At the r2SCAN molecular dynamics level, the recoil ejection of Cl from the surface of hydroxylated monoclinic HfO2(001), with 7.6 bridging OH per nm², then modified (OH replaced by Cl: 0.9 per nm²) (kick along the outward normal to the Cl atom, which has 2 Cl-Hf bonds to the surface and is outermost, 1.06 nm² cell at 0 K, one trajectory after a recoil of 6.525 eV) shows a kinetic energy of the Cl along the normal (at 8.8 fs) of 5.96 eV, a kinetic energy of the Cl along the normal (at 17.8 fs) of 5.06 eV, a kinetic energy of the Cl along the normal (at 28.3 fs) of 4.21 eV, a kinetic energy of the Cl along the normal (at 38.8 fs) of 3.60 eV, a kinetic energy of the Cl along the normal (at 50.8 fs) of 3.11 eV and a kinetic energy of the Cl along the normal (at 62.8 fs) of 2.77 eV.
According to r2SCAN molecular dynamics, the recoil ejection of Cl from the surface of chlorine-modified germanium (100) (starting surface: clean, p(2×2) asymmetric dimers, amount added: 6.3 atoms/nm²) (kick along the outward normal to the Cl atom, which has 1 Cl-Ge bond to the surface and is outermost, 1.28 nm² cell at 0 K, one trajectory after a recoil of 4.026 eV) has a kinetic energy of the Cl along the normal (at 13.21 fs) of 2.97 eV, a kinetic energy of the Cl along the normal (at 25.29 fs) of 1.97 eV, a kinetic energy of the Cl along the normal (at 43.78 fs) of 1.06 eV, a kinetic energy of the Cl along the normal (at 68.38 fs) of 0.59 eV and a kinetic energy of the Cl along the normal (at 99.64 fs) of 0.37 eV.